Within HSE06, Zn₃Ni₃₆MnO₄₀ (zinc nickel manganese oxide) [P1̄] is found to have a computed band gap of 3.57 eV.